First-principles data

formula & symmetry & theory & remark & result \\
\hline
MgInN & P-3m1 & r²SCAN+rVV10 & - & net magnetic moment μ 0.0 Bohr magnetons per atom \\
La6InAl & P4/mmm & anisotropic Eliashberg theory in PBEsol & - & superconducting transition temperature from anisotropic Eliashberg theory 10.8 K \\
NaNbO2F2 & Pc & r²SCAN+rVV10 & without LO-TO splitting & highest phonon wavenumber at q = 0 (without LO–TO splitting) 919 1/cm \\
Ca2ScSbO6 & R3 & DFT (r2SCAN) & - & ion-clamped dielectric constant 3.85; frequency of the softest optical mode at the Brillouin-zone center 116 1/cm; ω_max(Γ) with LO–TO splitting 766 1/cm; mean wavenumber of the polar vibrational modes 164 1/cm \\
CaCo2O4 & P21/m & r²SCAN+U & - & mean atomic volume 11 Å^3/atom \\
LaTeCl & P4/nmm & r²SCAN+D4 & - & E_f -2.4 eV atom⁻¹ \\
CaPd2Sn & Fm-3m & DFT (r2SCAN) & - & hyperbolic bandwidth 0.00 eV; metric chroma (C*) 17; L* value 80; a* (CIE 1976 L*a*b*) -3; CIELAB b* 17; minimum ħω_p over polarizations 6.42 eV \\
AuScS2 & R-3m & an optimally tuned hybrid (PBE-based) & - & tuned fraction of short-range exact exchange 34.4 %; ⟨r²⟩ − ⟨r⟩² of the Wannier function used for tuning 1.36 Å² \\
HgNb2O6 & C2/m & DFT (r2SCAN) & - & net magnetic moment μ 0.0 Bohr magnetons per atom \\
yttrium calcium oxyborate & Cm & r²SCAN, static, by perturbation theory & - & static Kurtz–Perry effective NLO coefficient dKP 1.45 pm/V; maximum static SHG coefficient for parallel polarizations 2.18 pm/V \\
orthorhombic BaCu2S2 & - & DD-r²SCANH with spin-orbit coupling & - & energy by which the lowest direct gap exceeds the band gap with the DD-r2SCANH functional 0.00 eV \\
LaIn2I5 & P21/m & r²SCAN+rVV10 & - & closest approach in energy of the next band to the lowest conduction band in the vicinity of the CBM 0.02 eV; closest approach in energy of the top valence band to the next lower band around the VBM 0.00 eV; abs(Ec↑ − Ec↓) 0.00 eV; energy separation between the VBM and the opposite-spin valence band edge 0.00 eV; mean in-plane effective mass of holes mh* 0.35 m₀ \\